Calculated properties

- CaB$_2$F$_8$ (space group P-3m1, trigonal), -0.8% isotropic strain within the (0001) plane: r2SCAN+rVV10 calculated smallest valence-to-conduction band gap at the same k-point 8.796 eV
- BaSe$_2$Mo$_2$O$_{11}$ (space group Cmc2$_1$, orthorhombic), +2.25% isotropic strain within the (010) plane: HSE06@PBE calculated smallest valence-to-conduction band gap at the same k-point 4.235 eV